First-principles data

1. Ta (Im-3m, No. 229), Ta-site Ge impurity at the mixed dislocation (b = 1/2⟨111⟩, character angle 71°), b = 1/2⟨111⟩, line direction ⟨111⟩, slip plane (110), defect spacing of 8.5 Å along the line: r2SCAN on PBEsol geometries (remark: this method missed its lab check) binding energy to the dislocation (positive if they attract) 0.97 eV
2. Nb (Im-3m, No. 229), O in an interstitial site at the mixed dislocation with b = (1/2)⟨111⟩ and a 71° angle between line and Burgers vector, b = 1/2⟨111⟩, line direction ⟨111⟩, slip plane (110), defect spacing of 8.5 Å along the line: DFT (PBEsol) (remark: the same calculation in r2SCAN missed its lab check in other metals) binding energy to the dislocation (positive if they attract) 0.20 eV
3. Ru (P63/mmc, No. 194), substitutional V solute on the Ru site at the core of a basal-slip ⟨a⟩ edge dislocation, dislocation with 1/3⟨11-20⟩ Burgers vector on the (0001) slip plane, line parallel to ⟨1-100⟩, supercell length 9.3 Å per defect along the line: r2SCAN on PBEsol geometries (remark: this method missed its lab check in other metals) binding energy to the dislocation (positive if they attract) 0.42 eV
4. GaAs (F-43m), Ni on Ga's site at the As core of the 90° Shockley partial, Burgers vector 1/6⟨112⟩, line along ⟨110⟩, glide plane (111), core structure: glide set, with the double-period reconstruction, one defect per 16.0 Å of line: HSE06 on r2SCAN geometries (remark: the same calculation in r2SCAN missed its lab check in Si; includes the potential of a charged line, which depends on the cell) binding energy to the dislocation (positive if they attract, Fermi level 0.25 eV above the valence band) 0.60 eV, binding energy to the dislocation (positive if they attract, Fermi level 1.11 eV above the valence band) 1.24 eV
5. InP (indium phosphide) (F-43m, No. 216), Ga_In substitutional defect at a 90° Shockley partial with In core, Burgers vector 1/6⟨112⟩, line along ⟨110⟩, glide plane (111), core structure: glide set, with the double-period reconstruction, one defect per 16.7 Å of line: HSE06 on r2SCAN geometries (remark: the same calculation in r2SCAN missed its lab check in Si) binding energy to the dislocation (positive if they attract, charge 0) 0.17 eV
6. Si (Fd-3m, No. 227), interstitial Co at the full screw dislocation core, Burgers vector 1/2⟨110⟩, line along ⟨110⟩, core structure: glide set, reconstructed with a double period, one defect per 15.4 Å of line: r2SCAN meta-GGA (remark: this method missed its lab check; for the charge and state that HSE06 prefers; the clean core has a lower form, which was corrected for) binding energy to the dislocation (positive if they attract, Fermi level 0.21 eV above the valence band) 0.28 eV, binding energy to the dislocation (positive if they attract, Fermi level 0.57 eV above the valence band) 0.82 eV
7. SiC (F-43m, No. 216), nickel on the silicon sublattice at the C-core 90° Shockley partial dislocation, Burgers vector 1/6⟨112⟩, line along ⟨110⟩, glide plane (111), core structure: glide set, with the double-period reconstruction, one defect per 12.3 Å of line: HSE06 on r2SCAN geometries (remark: the same calculation in r2SCAN missed its lab check in Si) binding energy to the dislocation (positive if they attract, Fermi level 0.55 eV above the valence band) 1.51 eV, binding energy to the dislocation (positive if they attract, Fermi level 2.23 eV above the valence band) 1.26 eV
8. Ag (Fm-3m, No. 225), N_i at the pure edge dislocation, b = (1/2)⟨110⟩,, b = 1/2⟨110⟩, line direction ⟨112⟩, slip plane (111), defect spacing of 9.9 Å along the line: r2SCAN on PBEsol geometries (remark: this method missed its lab check) binding energy to the dislocation (positive if they attract) 0.32 eV
9. Au (Fm-3m, No. 225), iridium replacing gold at the 60-degree (1/2)⟨110⟩ dislocation, b = 1/2⟨110⟩, line direction ⟨110⟩, slip plane (111), defect spacing of 8.7 Å along the line: RPBE on PBEsol geometries (remark: the same calculation in r2SCAN missed its lab check in other metals) binding energy to the dislocation (positive if they attract) 0.07 eV
10. Zr (P63/mmc, No. 194), interstitial oxygen at the prism-plane ⟨a⟩-type edge dislocation, 1/3⟨11-20⟩(1-100) slip system, line direction ξ = [0001], 1 defect per 10.2 Å of line length: RPBE on PBEsol geometries (remark: the same calculation in r2SCAN missed its lab check in other metals) binding energy to the dislocation (positive if they attract) 0.08 eV
11. Al (Fm-3m, No. 225), S_i at the pure edge dislocation, b = (1/2)⟨110⟩,, b = 1/2⟨110⟩, line direction ⟨112⟩, slip plane (111), defect spacing of 9.8 Å along the line: r2SCAN on PBEsol geometries (remark: this method missed its lab check) binding energy to the dislocation (positive if they attract) 2.22 eV
12. AlAs (aluminum arsenide) (F-43m, No. 216), Cu_i at the 30° As-core Shockley partial, Burgers vector 1/6⟨112⟩, line along ⟨110⟩, glide plane (111), core structure: glide set, with its core atoms paired along the line, one defect per 16.1 Å of line: r2SCAN meta-GGA (remark: this method missed its lab check in Si; includes the potential of a charged line, which depends on the cell) binding energy to the dislocation (positive if they attract, Fermi level at mid-gap, charge -1 at the core and +1 in the bulk) 1.34 eV, binding energy to the dislocation (positive if they attract, charge +1) -0.01 eV, binding energy to the dislocation (positive if they attract, charge -1) 3.12 eV